Relaxed structures from a DFT study of interstitial N at the Si core of the Frank partial of vacancy type in SiC (P63mc)

They can include metastable forms and reference structures, such as a clean host or a free molecule. Learned potentials proposed many of the starting structures, and made any amorphous part.

The defect in the dipole's cell (C360NSi360, net moment 1 μB), relaxed in r2SCAN:
721
Lattice="15.9459 -19.0004 0.0069 16.0182 19.0004 0.1043 0 0 12.3107" pbc="T T T"
Si 21.267 -10.876 0.048
C 15.937 -9.082 0.034
Si 19.48 -8.429 0.049
C 14.201 -6.493 0.047
C 21.261 -8.982 0.056
Si 24.803 -8.028 0.073
C 19.495 -6.54 0.066
C 24.816 -6.151 0.071
Si 15.987 -5.932 0.061
Si 21.252 -5.851 0.069
C 16.035 -4.06 0.088
C 21.276 -3.987 0.085
C 10.714 -3.709 0.062
Si 17.798 -3.435 0.088
Si 12.553 -3.338 0.092
Si 23.016 -3.288 0.073
C 17.865 -1.562 0.107
Si 16.125 -0.933 0.127
Si 21.309 -0.908 0.083
C 16.106 0.932 0.143
C 21.171 0.926 0.127
Si 19.465 1.564 0.123
C 8.985 2.863 0.116
C 14.282 3.41 0.142
C 19.463 3.435 0.113
Si 10.728 3.745 0.145
Si 21.218 4.016 0.103
Si 16.018 4.059 0.125
C 10.685 5.604 0.11
Si 7.115 5.749 0.066
C 16.004 5.931 0.106
C 21.261 5.87 0.093
Si 12.454 6.374 0.11
Si 17.763 6.575 0.098
C 7.128 7.659 0.066
C 12.467 8.252 0.093
C 17.768 8.466 0.085
Si 10.659 8.683 0.086
Si 15.992 9.076 0.087
C 10.667 10.565 0.07
C 12.692 -1.512 0.166
Si 10.982 -0.87 0.221
Si 14.375 1.551 0.176
C 11.041 0.918 0.278
Si 9.222 1.022 0.39
Si 6.357 0.231 1.226
C 8.004 -3.318 1.409
Si 4.465 -2.307 1.429
C 4.496 -0.358 1.357
C 16.776 -16.763 1.489
C 18.613 -14.203 1.528
C 13.197 -14.091 1.521
Si 15.007 -13.52 1.526
C 15.03 -11.592 1.549
C 9.726 -11.108 1.53
Si 13.279 -10.835 1.544
C 7.948 -8.386 1.509
Si 11.516 -8.152 1.544
C 6.171 -5.673 1.483
Si 7.976 -5.224 1.467
C 2.638 -2.905 1.46
Si 0.795 0.314 1.451
C 6.347 2.286 1.482
Si 2.66 2.874 1.481
Si 20.403 -13.517 1.551
C 20.401 -11.584 1.576
Si 18.606 -10.997 1.564
C 18.602 -9.095 1.58
C 13.266 -8.94 1.558
C 23.933 -8.739 1.605
Si 16.833 -8.46 1.576
Si 22.136 -8.278 1.596
C 16.851 -6.569 1.597
C 22.158 -6.391 1.606
C 11.524 -6.269 1.558
Si 18.618 -5.933 1.604
Si 13.344 -5.835 1.587
Si 23.92 -5.628 1.607
C 18.654 -4.06 1.623
C 13.403 -3.985 1.627
C 23.957 -3.746 1.611
Si 15.186 -3.418 1.632
Si 20.404 -3.398 1.622
Si 9.822 -3.012 1.604
C 29.138 -2.961 1.599
Si 25.694 -2.844 1.607
C 20.471 -1.536 1.638
N 25.668 -1.054 1.605
Si 18.711 -0.93 1.65
Si 23.93 -0.828 1.612
C 30.905 -0.325 1.581
Si 27.146 0.097 1.6
C 23.774 0.937 1.612
Si 22.011 1.522 1.647
C 27.241 2.397 1.611
Si 29.119 2.94 1.609
Si 8.035 3.308 1.63
C 22.053 3.367 1.639
Si 23.848 3.794 1.619
C 8.026 5.22 1.617
C 23.914 5.644 1.621
C 18.63 5.94 1.639
Si 25.742 5.989 1.625
Si 9.774 6.098 1.642
Si 15.121 6.535 1.645
Si 20.404 6.522 1.632
C 9.797 7.983 1.627
Si 7.983 8.38 1.607
C 15.124 8.42 1.629
C 20.414 8.401 1.621
Si 23.993 8.724 1.621
Si 13.33 8.937 1.629
Si 18.654 9.081 1.622
C 13.326 10.834 1.614
C 18.646 10.977 1.61
Si 11.519 11.294 1.609
Si 22.206 11.417 1.607
Si 16.863 11.629 1.61
C 11.513 13.204 1.602
C 16.851 13.55 1.597
Si 13.237 14.068 1.6
Si 18.647 14.171 1.587
Si 14.993 16.737 1.583
C 15.276 -1.553 1.669
Si 13.549 -0.915 1.702
C 13.562 0.926 1.731
C 18.646 0.934 1.667
Si 16.923 1.566 1.682
C 11.673 3.321 1.694
C 16.876 3.443 1.666
Si 13.402 3.99 1.68
Si 18.618 4.066 1.653
C 13.367 5.841 1.652
C 9.952 -1.18 1.791
Si 11.823 1.507 1.792
C 8.765 -0.071 2.038
C 7.285 -0.561 2.609
Si 7.186 -2.511 2.903
Si 3.57 0.304 2.93
Si 15.861 -16.112 3.032
Si 8.851 -7.85 3.047
C 8.838 -5.95 3.024
Si 5.32 -4.947 3.015
C 5.353 -3.003 2.977
C 1.726 -0.33 2.977
C 3.584 2.236 3.01
Si 5.402 2.909 3.03
C 15.903 -14.187 3.06
Si 17.705 -13.562 3.069
Si 12.366 -13.32 3.061
C 17.714 -11.641 3.096
C 12.379 -11.399 3.079
Si 15.937 -10.98 3.09
Si 21.267 -10.876 3.12
Si 10.635 -10.576 3.069
C 15.937 -9.081 3.107
C 21.261 -8.982 3.125
C 10.602 -8.682 3.076
Si 14.18 -8.372 3.102
Si 19.48 -8.429 3.123
Si 24.804 -8.028 3.142
C 14.201 -6.493 3.124
C 19.495 -6.54 3.138
C 24.817 -6.151 3.144
Si 15.987 -5.932 3.137
Si 21.252 -5.851 3.144
Si 10.666 -5.574 3.096
C 10.714 -3.709 3.14
Si 29.979 0.325 3.129
C 30.04 2.276 3.141
C 5.38 4.873 3.082
Si 7.115 5.749 3.143
C 7.128 7.659 3.142
C 10.667 10.566 3.15
C 21.308 10.85 3.148
Si 19.543 11.587 3.146
C 14.162 13.481 3.143
C 19.536 13.506 3.129
Si 15.941 14.178 3.136
C 15.92 16.106 3.123
Si 17.74 16.745 3.104
Si 26.546 -5.276 3.152
C 16.036 -4.06 3.166
C 21.277 -3.987 3.153
Si 17.8 -3.435 3.167
C 26.547 -3.357 3.159
Si 12.553 -3.338 3.17
Si 23.019 -3.29 3.152
Si 28.218 -2.386 3.171
C 17.868 -1.561 3.193
C 12.692 -1.512 3.245
C 23.11 -1.427 3.179
Si 16.127 -0.934 3.21
Si 21.316 -0.907 3.19
C 28.113 -0.362 3.158
C 16.112 0.932 3.233
C 21.196 0.928 3.189
Si 19.482 1.562 3.202
C 8.984 2.863 3.194
C 24.66 3.156 3.199
Si 26.505 3.286 3.155
C 14.284 3.41 3.222
C 19.468 3.433 3.19
Si 10.728 3.745 3.223
Si 21.223 4.011 3.18
Si 16.02 4.058 3.206
C 26.589 5.227 3.159
C 10.684 5.605 3.188
C 16.004 5.931 3.186
C 21.263 5.867 3.17
Si 23.065 6.337 3.163
Si 12.453 6.374 3.188
Si 17.764 6.575 3.178
C 23.074 8.21 3.16
C 12.467 8.252 3.171
C 17.768 8.466 3.164
Si 10.659 8.683 3.164
Si 21.32 8.961 3.159
Si 15.992 9.076 3.165
C 15.98 10.977 3.152
Si 14.182 11.543 3.151
Si 10.981 -0.87 3.3
Si 14.379 1.55 3.261
C 11.041 0.918 3.357
Si 24.259 1.393 3.395
Si 9.221 1.022 3.468
Si 6.356 0.231 4.303
C 4.496 -0.357 4.434
Si 7.976 -5.224 4.544
C 8.004 -3.318 4.486
C 2.638 -2.904 4.539
Si 4.465 -2.306 4.506
Si 0.799 0.317 4.53
C 16.779 -16.76 4.565
C 18.614 -14.201 4.604
C 13.227 -14.05 4.597
Si 15.025 -13.497 4.604
Si 20.404 -13.516 4.627
C 15.04 -11.578 4.627
C 9.731 -11.1 4.607
Si 18.607 -10.996 4.64
Si 13.283 -10.832 4.62
C 13.267 -8.937 4.635
C 7.949 -8.384 4.587
Si 11.516 -8.151 4.62
C 11.524 -6.268 4.635
C 6.171 -5.672 4.561
C 25.302 0.45 4.647
C 6.346 2.286 4.56
Si 2.661 2.876 4.557
C 20.402 -11.583 4.651
C 18.603 -9.095 4.655
C 23.93 -8.74 4.68
Si 16.833 -8.46 4.652
Si 22.124 -8.297 4.673
C 16.852 -6.569 4.673
C 22.13 -6.428 4.683
Si 18.619 -5.934 4.68
Si 13.344 -5.835 4.665
Si 23.879 -5.703 4.686
C 18.658 -4.06 4.699
C 13.403 -3.985 4.704
C 23.864 -3.886 4.687
Si 15.187 -3.419 4.71
Si 20.41 -3.397 4.699
Si 9.822 -3.012 4.682
Si 25.519 -2.977 4.677
C 29.151 -2.967 4.698
C 15.276 -1.555 4.749
C 20.481 -1.536 4.729
Si 24.235 -1.105 4.671
Si 18.724 -0.932 4.735
C 30.914 -0.321 4.662
Si 27.218 0.506 4.66
Si 22.149 1.548 4.669
C 27.364 2.502 4.684
Si 29.182 3.012 4.684
Si 8.034 3.308 4.707
C 16.885 3.441 4.745
C 22.065 3.397 4.72
Si 23.851 3.843 4.723
Si 18.629 4.062 4.734
C 8.026 5.219 4.694
C 23.92 5.676 4.715
C 13.367 5.84 4.73
C 18.634 5.937 4.719
Si 25.748 6 4.701
Si 9.774 6.098 4.719
Si 15.12 6.536 4.723
Si 20.408 6.516 4.713
C 9.797 7.982 4.705
Si 7.983 8.379 4.683
C 15.123 8.42 4.707
C 20.416 8.397 4.7
Si 23.994 8.726 4.699
Si 13.33 8.937 4.707
Si 18.655 9.079 4.7
C 13.325 10.835 4.693
C 18.646 10.977 4.688
Si 11.518 11.294 4.689
Si 22.207 11.418 4.685
Si 16.864 11.629 4.688
C 11.512 13.206 4.686
C 16.852 13.55 4.676
Si 13.239 14.068 4.687
Si 18.648 14.172 4.666
Si 14.999 16.74 4.669
Si 13.549 -0.916 4.781
C 13.562 0.925 4.811
C 18.686 0.933 4.756
Si 16.949 1.565 4.767
C 11.673 3.321 4.772
Si 13.402 3.989 4.758
C 9.951 -1.18 4.868
Si 11.824 1.506 4.87
C 8.764 -0.071 5.116
C 7.285 -0.561 5.686
Si 7.187 -2.511 5.981
Si 3.57 0.305 6.009
C 14.044 -16.7 6.115
Si 15.874 -16.102 6.112
C 15.912 -14.177 6.138
Si 17.711 -13.557 6.147
Si 12.38 -13.305 6.14
Si 10.637 -10.571 6.148
Si 8.851 -7.847 6.125
C 8.838 -5.949 6.101
Si 5.32 -4.946 6.093
C 5.353 -3.002 6.054
C 1.727 -0.328 6.056
C 3.584 2.237 6.087
Si 5.401 2.909 6.108
C 17.718 -11.637 6.174
C 12.382 -11.391 6.158
Si 15.942 -10.973 6.169
Si 21.266 -10.881 6.2
C 15.939 -9.076 6.186
C 21.257 -8.992 6.206
C 10.603 -8.679 6.155
Si 14.181 -8.371 6.18
Si 19.478 -8.432 6.201
Si 24.804 -8.038 6.224
C 14.201 -6.492 6.201
C 19.49 -6.543 6.218
C 24.81 -6.167 6.224
Si 15.988 -5.932 6.215
Si 21.246 -5.859 6.223
Si 10.666 -5.573 6.173
Si 26.533 -5.268 6.226
C 16.038 -4.061 6.243
C 21.267 -3.991 6.235
C 10.714 -3.709 6.217
Si 17.803 -3.436 6.244
Si 12.553 -3.338 6.247
Si 23.009 -3.312 6.227
C 26.508 -3.334 6.223
Si 28.183 -2.346 6.22
C 23.18 -1.414 6.226
C 28.097 -0.282 6.202
Si 29.981 0.345 6.201
Si 24.59 1.245 6.236
C 24.688 3.089 6.234
Si 26.549 3.317 6.229
C 5.38 4.874 6.159
C 26.596 5.241 6.239
Si 7.115 5.748 6.221
Si 23.065 6.348 6.246
C 7.128 7.657 6.22
C 23.073 8.218 6.241
C 12.468 8.251 6.249
C 17.767 8.465 6.241
Si 10.66 8.68 6.242
Si 21.319 8.965 6.237
Si 15.992 9.076 6.243
C 10.667 10.561 6.227
C 21.307 10.853 6.226
C 15.98 10.977 6.23
Si 14.182 11.543 6.23
Si 19.543 11.588 6.223
C 14.163 13.48 6.223
C 19.537 13.507 6.207
Si 15.943 14.179 6.215
C 15.923 16.108 6.204
Si 17.742 16.747 6.183
C 17.871 -1.563 6.27
C 12.69 -1.513 6.322
Si 16.131 -0.936 6.287
Si 21.38 -0.899 6.251
C 16.12 0.929 6.307
C 21.334 0.934 6.272
Si 14.384 1.55 6.337
Si 19.564 1.558 6.28
C 8.983 2.863 6.271
C 14.286 3.409 6.299
C 19.484 3.428 6.271
Si 10.727 3.745 6.3
Si 21.237 3.998 6.267
Si 16.023 4.057 6.282
C 10.684 5.604 6.265
C 16.004 5.93 6.263
C 21.269 5.861 6.254
Si 12.453 6.373 6.265
Si 17.764 6.574 6.255
Si 10.98 -0.87 6.377
C 11.039 0.918 6.434
Si 9.22 1.022 6.545
Si 6.356 0.231 7.382
C 4.496 -0.357 7.512
C 16.783 -16.757 7.645
C 6.171 -5.672 7.638
Si 7.976 -5.223 7.622
C 8.004 -3.318 7.564
C 2.641 -2.904 7.616
Si 4.466 -2.306 7.584
Si 0.797 0.32 7.609
C 6.346 2.287 7.638
Si 2.663 2.877 7.637
C 18.616 -14.2 7.683
C 13.234 -14.041 7.676
Si 15.031 -13.491 7.682
Si 20.404 -13.516 7.707
C 15.043 -11.573 7.704
C 20.403 -11.586 7.731
C 9.73 -11.098 7.685
Si 18.609 -10.996 7.72
Si 13.286 -10.828 7.7
C 18.602 -9.095 7.735
C 13.268 -8.935 7.713
Si 16.833 -8.458 7.732
C 7.95 -8.38 7.665
Si 11.517 -8.15 7.699
C 11.524 -6.268 7.713
Si 13.344 -5.835 7.743
C 30.905 -0.314 7.739
C 25.366 0.429 7.73
Si 27.249 0.515 7.749
Si 18.649 14.172 7.743
Si 14.989 16.747 7.74
C 23.929 -8.745 7.76
Si 22.123 -8.302 7.751
C 16.852 -6.568 7.752
C 22.126 -6.432 7.761
Si 18.618 -5.934 7.759
Si 23.875 -5.708 7.764
C 18.659 -4.059 7.778
C 13.403 -3.986 7.782
C 23.857 -3.887 7.768
Si 15.187 -3.42 7.787
Si 20.41 -3.393 7.777
Si 9.822 -3.012 7.76
Si 25.511 -2.975 7.766
C 29.128 -2.944 7.757
C 15.274 -1.556 7.823
C 20.506 -1.529 7.791
Si 24.247 -1.098 7.763
Si 18.74 -0.933 7.803
C 18.712 0.932 7.818
Si 16.963 1.563 7.833
C 27.376 2.518 7.765
Si 29.193 3.023 7.764
Si 8.034 3.308 7.785
C 11.672 3.321 7.849
C 16.887 3.44 7.82
C 22.088 3.364 7.804
Si 23.87 3.807 7.776
Si 13.402 3.989 7.834
Si 18.63 4.059 7.807
C 8.025 5.219 7.772
C 23.928 5.654 7.774
C 13.366 5.84 7.807
C 18.633 5.936 7.793
Si 25.75 6.003 7.781
Si 9.773 6.097 7.797
Si 15.12 6.536 7.799
Si 20.405 6.52 7.785
C 9.797 7.981 7.782
Si 7.983 8.376 7.762
C 15.122 8.421 7.784
C 20.414 8.4 7.776
Si 23.995 8.733 7.776
Si 13.329 8.937 7.784
Si 18.654 9.081 7.777
C 13.323 10.835 7.769
C 18.646 10.977 7.765
Si 11.516 11.296 7.765
Si 22.207 11.42 7.763
Si 16.864 11.629 7.765
C 11.506 13.213 7.758
C 16.854 13.55 7.752
Si 13.231 14.078 7.756
C 9.951 -1.18 7.946
Si 13.547 -0.917 7.856
C 13.561 0.925 7.884
Si 11.823 1.506 7.946
Si 22.222 1.51 7.872
C 8.764 -0.071 8.194
C 7.285 -0.561 8.764
C 5.353 -3.003 9.132
Si 7.187 -2.511 9.059
C 1.726 -0.329 9.133
Si 3.57 0.305 9.087
C 14.041 -16.7 9.196
Si 15.872 -16.103 9.192
C 15.911 -14.177 9.217
Si 17.71 -13.557 9.227
Si 12.379 -13.305 9.219
C 12.383 -11.39 9.235
Si 15.942 -10.973 9.249
Si 10.637 -10.572 9.227
C 10.603 -8.68 9.233
Si 8.851 -7.848 9.204
C 8.838 -5.949 9.18
Si 5.32 -4.946 9.171
Si 24.502 1.263 9.166
C 3.584 2.237 9.167
Si 5.401 2.909 9.187
C 5.38 4.873 9.239
C 17.718 -11.637 9.253
Si 21.265 -10.882 9.279
C 15.939 -9.077 9.266
C 21.257 -8.992 9.286
Si 14.181 -8.371 9.259
Si 19.477 -8.432 9.281
Si 24.804 -8.038 9.302
C 14.201 -6.492 9.28
C 19.489 -6.543 9.297
C 24.81 -6.167 9.303
Si 15.988 -5.932 9.294
Si 21.245 -5.859 9.301
Si 10.666 -5.573 9.252
Si 26.533 -5.268 9.304
C 16.038 -4.061 9.321
C 21.265 -3.992 9.314
C 10.714 -3.709 9.295
Si 17.802 -3.436 9.32
Si 12.553 -3.338 9.325
Si 23.005 -3.311 9.308
C 26.507 -3.335 9.306
Si 28.18 -2.345 9.294
C 17.87 -1.563 9.336
C 23.169 -1.413 9.309
Si 21.365 -0.902 9.339
C 28.085 -0.282 9.296
Si 29.975 0.346 9.287
C 8.983 2.863 9.349
C 24.691 3.098 9.304
Si 26.541 3.317 9.311
C 19.477 3.429 9.345
Si 21.229 4.006 9.33
C 26.598 5.242 9.318
C 10.684 5.604 9.343
Si 7.115 5.748 9.3
C 16.004 5.93 9.339
C 21.265 5.866 9.32
Si 23.064 6.347 9.308
Si 12.453 6.373 9.342
Si 17.763 6.574 9.33
C 7.128 7.657 9.299
C 23.073 8.217 9.311
C 12.468 8.251 9.326
C 17.767 8.465 9.318
Si 10.66 8.68 9.319
Si 21.319 8.964 9.312
Si 15.992 9.075 9.32
C 10.667 10.561 9.303
C 21.307 10.852 9.303
C 15.98 10.977 9.306
Si 14.182 11.543 9.304
Si 19.543 11.588 9.301
C 14.163 13.48 9.291
C 19.537 13.507 9.285
Si 15.942 14.179 9.288
C 15.923 16.108 9.273
Si 17.741 16.746 9.257
C 12.69 -1.512 9.399
Si 16.129 -0.935 9.357
C 16.117 0.93 9.371
C 21.275 0.929 9.389
Si 14.382 1.55 9.407
Si 19.533 1.558 9.366
C 14.285 3.409 9.375
Si 10.727 3.745 9.377
Si 16.021 4.058 9.357
Si 10.98 -0.87 9.454
C 11.039 0.918 9.51
Si 9.22 1.022 9.622
Si 6.356 0.231 10.459
C 8.004 -3.318 10.642
C 4.496 -0.357 10.59
C 16.777 -16.76 10.725
C 7.948 -8.385 10.742
C 6.171 -5.673 10.716
Si 7.976 -5.224 10.701
C 2.638 -2.904 10.693
Si 4.465 -2.306 10.662
Si 0.796 0.317 10.686
C 6.346 2.286 10.716
Si 2.66 2.876 10.716
C 18.613 -14.202 10.762
C 13.225 -14.052 10.755
Si 15.024 -13.498 10.76
Si 20.403 -13.516 10.786
C 15.039 -11.578 10.781
C 20.402 -11.584 10.811
C 9.73 -11.101 10.763
Si 18.607 -10.996 10.799
Si 13.283 -10.832 10.78
C 18.603 -9.095 10.815
C 13.267 -8.938 10.792
C 23.93 -8.74 10.841
Si 16.833 -8.46 10.812
Si 22.124 -8.298 10.829
Si 11.516 -8.151 10.778
C 16.851 -6.569 10.832
C 22.129 -6.428 10.839
C 11.524 -6.268 10.791
Si 18.618 -5.935 10.839
Si 13.344 -5.835 10.821
Si 23.878 -5.702 10.84
C 23.86 -3.884 10.846
Si 9.822 -3.012 10.838
C 29.149 -2.966 10.814
C 30.908 -0.322 10.815
C 25.243 0.468 10.811
Si 27.181 0.512 10.832
C 27.356 2.5 10.845
Si 29.177 3.01 10.843
Si 23.847 3.838 10.825
C 23.918 5.673 10.837
Si 7.983 8.379 10.841
C 13.325 10.835 10.846
C 18.646 10.977 10.842
Si 11.518 11.293 10.84
Si 22.207 11.418 10.84
Si 16.864 11.629 10.842
C 11.513 13.205 10.83
C 16.852 13.55 10.829
Si 13.238 14.068 10.825
Si 18.648 14.171 10.82
Si 14.997 16.74 10.81
C 18.656 -4.062 10.858
C 13.403 -3.985 10.859
Si 15.187 -3.419 10.864
Si 20.406 -3.4 10.856
Si 25.515 -2.973 10.852
C 15.276 -1.554 10.898
C 20.472 -1.541 10.858
Si 24.224 -1.103 10.854
Si 13.548 -0.916 10.933
Si 18.715 -0.932 10.874
C 18.662 0.933 10.89
Si 16.934 1.565 10.906
Si 8.034 3.308 10.863
C 11.672 3.321 10.927
C 16.88 3.442 10.896
C 22.055 3.403 10.872
Si 13.402 3.989 10.911
Si 18.623 4.064 10.882
C 8.026 5.219 10.85
C 13.367 5.84 10.884
C 18.632 5.938 10.869
Si 25.747 5.998 10.859
Si 9.774 6.098 10.875
Si 15.12 6.535 10.876
Si 20.406 6.519 10.86
C 9.797 7.982 10.86
C 15.123 8.42 10.862
C 20.415 8.399 10.852
Si 23.993 8.725 10.853
Si 13.33 8.937 10.861
Si 18.654 9.08 10.854
C 9.952 -1.18 11.024
C 13.561 0.926 10.959
Si 11.823 1.506 11.022
Si 22.098 1.557 10.964
C 8.765 -0.071 11.272
C 7.285 -0.561 11.842
Si 7.186 -2.511 12.137
Si 24.233 1.392 12.115
Si 5.32 -4.947 12.248
C 5.353 -3.003 12.21
C 1.726 -0.33 12.211
Si 3.569 0.304 12.164
C 3.584 2.236 12.244
Si 15.859 -16.112 12.272
C 15.902 -14.187 12.295
Si 17.705 -13.562 12.305
Si 12.364 -13.322 12.298
C 17.714 -11.641 12.331
C 12.378 -11.4 12.313
Si 15.937 -10.981 12.327
Si 10.635 -10.577 12.306
C 10.602 -8.683 12.311
Si 14.18 -8.373 12.337
Si 8.851 -7.85 12.281
C 8.838 -5.95 12.257
Si 10.666 -5.574 12.329
Si 28.212 -2.385 12.341
C 28.092 -0.36 12.337
Si 5.402 2.909 12.265
C 24.655 3.15 12.344
C 5.38 4.873 12.316
Si 17.74 16.745 12.336
Si 26.545 -5.277 12.376
C 26.544 -3.36 12.366
C 23.105 -1.424 12.361
Si 29.969 0.326 12.356
C 30.037 2.276 12.377
Si 26.499 3.281 12.383
C 26.587 5.223 12.398
Si 23.064 6.336 12.392
C 23.074 8.21 12.392
Si 21.32 8.961 12.391
C 21.308 10.85 12.381
C 15.98 10.977 12.384
Si 14.182 11.543 12.382
Si 19.543 11.587 12.379
C 14.162 13.48 12.37
C 19.536 13.506 12.362
Si 15.941 14.178 12.366
C 15.92 16.106 12.353
